{"formula": "NH2/NH-terminated β-Si3N4(0001) (6.0 and 6.0 nm⁻², respectively)", "case": "recoil ejection of Si(NH2) from the surface, kick along the outward normal to the group Si(NH2) as a whole, which has 3 Si-N bonds to the surface and whose Si lies 2.27 Å below the highest atom, 1.50 nm² cell at 0 K, one trajectory after a recoil of 22.62 eV", "xc": "r2SCAN molecular dynamics", "rise of the Si(NH2) (at 56.99 fs) [Å]": 3.51, "rise of the Si(NH2) (at 70.96 fs) [Å]": 4.03, "rise of the Si(NH2) (at 85.3 fs) [Å]": 4.53, "rise of the Si(NH2) (at 98.78 fs) [Å]": 5.00}